{"compound": "perovskite CaTiO3 with 4 Ba for Ca and 4 Hf for Ti in 8 formula units", "system": "one quasi-random cell, stress-free, space group P1", "method": "GGA-PBEsol", "remark": "not checked against measurements", "highest optic-mode wavenumber at the Brillouin-zone centre (cell of 40 atoms, LO–TO splitting omitted) [1/cm]": 823}